Computed values

According to HSE06, (NH4)2C4O4 [C2/m] has a computed band gap Eg of 4.37 eV. At the r²SCAN level, Ca₅Cu₆PbP₆ [P-31m] shows a computed band gap Eg of 0.00 eV.